DFT results

| Crystal | Symmetry | Method | CBM energy minus n-type Fermi-level pinning energy [eV] | p-type doping limit above the VBM [eV] |
|---|---|---|---|---|
| Hg3CdTe4 | I-42m | the study of doping limits (r2SCAN+rVV10, against HSE06's band edges) | -0.53 | -0.30 |